Calculated properties

HSE06 hybrid DFT predicts that ordered In0.5Al0.5Sb [P3m1, no. 156] (biaxial ε∥ = +1%, (0001) plane) has a calculated band gap Eg of 1.0 eV.
HSE06@PBE predicts that ordered Hf0.75Zr0.25S2 [C2/m, no. 12] (uniaxial ε_[001] = +3%, ε⊥ = 0) has a calculated band gap Eg of 1.8 eV.